Calculated properties

| formula | space group | case | functional | density of states within about 0.4 eV of the Fermi energy [states/eV per atom] |
|---|---|---|---|---|
| Zr3MnAl3Si2 | #189 | - | hybrid DFT (HSE06) | 0.336 |
| ordered Hf2Ge0.5Si0.5 | #97 | - | DFT (r2SCAN) | 0.390 |
| La2Cu4ZnSi3 | #21 | Pb_Si center (4-fold site), 1 in every 9 substituted | hybrid DFT (HSE06) | 0.334 |
| ordered Ta0.75Nb0.25Mo | #123 | Zr_Ta center (site 3 of 3), 1 in every 12 substituted | HISS | 0.688 |
| 1T-PtSe2 | - | Li_Pt center, 1 in every 9 substituted | r²SCAN+rVV10 | 0.287 |
| ScNi2Si | #194 | V_Sc⁰ center, supercell of 32 atoms | HSE12 | 0.346 |
| LaRhGa3 | I4mm | neutral Rh-on-Ga antisite (5-fold site), 25-atom cell | DFT-PBEsol | 0.584 |
| Hf8C5N3 | #166 | - | DFT (r2SCAN) | 0.192 |
| V6Ge2P | #157 | v_V⁰ center (13-fold site), supercell of 27 atoms | DFT (r2SCAN) | 0.846 |
| Ti2Ni3Si4 | #164 | Ta_Ti center, 1 in every 8 substituted | DFT (LDA) | 0.417 |
| Ni4Ga3Ge | #146 | - | DFT-PBEsol | 0.287 |
| PtNi2B | Cmcm | neutral Pt-on-B antisite, 24-atom cell | r²SCAN+rVV10 | 0.847 |
| ScRh2NiB | P4/mmm | neutral Rh vacancy, 30-atom cell | optB88-vdW | 0.268 |
| ordered Hf0.5Ti0.5Ni4 | #83 | - | vdW-DF3-opt2 | 1.175 |
| BaFeRhP2 | #119 | Rh_Fe⁰ center, supercell of 25 atoms | DFT (r2SCAN) | 0.456 |
| Nb5Ga4 | #193 | - | rev-vdW-DF2 | 0.492 |